crystal & space group & functional & result \\
\hline
tin molybdenum fluoride Sn$_2$MoF$_8$ & P-1, triclinic & HSE06 & largest unsigned sphere-projected magnetic moment among molybdenum sites 1.09 μB \\
copper chromium fluoride CuCrF$_5$ & C2/m, monoclinic & HSE06 & largest unsigned sphere-projected magnetic moment among chromium sites 2.42 μB; largest unsigned sphere-projected magnetic moment among copper sites 0.82 μB \\